compound, space group, system, functional, effective mass of electrons [m_0]
GeSi₃O₈, "P2/m, No. 10", -0.8% axial strain in the [100] direction, PBEsol, 0.46